First-principles data

At the one-shot HSE06 on r2SCAN+rVV10 orbitals and geometries level, an unsupported (112) nanosheet comprising 8 cationic layers of t-ZrO2 (P42/nmc) (indices w.r.t. 3.6×3.6×5.2 Å cell, O swapped for 2 F on both sides, 3× per side per 37 Å²) (remark: not checked against measurements; the bare film is only metastable; it may have no barrier to the lower form; only metastable) shows an energy change from the bare film (per O replaced by 2 F, taking up HF and giving off H2O, negative if favorable) of -2.051 eV and a change in ionisation energy from the bare film (from the bulk band edge, mean of both faces) of 2.74 eV.
According to r2SCAN on r2SCAN+rVV10 geometries, an unsupported (112) nanosheet comprising 8 cationic layers of t-HfO2 (P42/nmc) (indices referred to a 3.6 × 3.6 × 5.2 Å cell, 3 O adsorbed as peroxide per 36 Å² surface cell on each side) (remark: not checked against measurements; the bare film is only metastable; it may have no barrier to the lower form; only metastable) has an energy change from the bare film (per O added as a peroxide, taking up O2, negative if favorable) of 0.302 eV.
According to r2SCAN on r2SCAN+rVV10 geometries, a free-standing (101) film of 4 cation layers cut from polar orthorhombic (Pca21) Hf0.5Zr0.5O2 (polar axis c, Hf and Zr in alternate planes, with 1 × (F⁻ added on the positive face and O replaced by F on the negative face) per 37 Å² cell) (remark: not checked against measurements; the bare film is only metastable) has an energy change from the bare film (per pair of charges put on the faces, taking up HF and giving off H2O, negative if favorable) of -3.722 eV.